Calculated properties

Al_1 on Ta(100) was studied in r2SCAN+rVV10, where its closest Ta separation at the diffusion saddle point (lowest-barrier hop) equals 2.62 Å, its saddle-point height over the outermost atom of the clean surface, lowest-energy hopping path equals 1.80 Å, its Bader charge in the transition state (TS) of the easiest hop equals 0.21 e and its magnitude of the adatom's Hirshfeld spin moment at the transition state of the lowest-barrier hop equals 0.00 Bohr magnetons.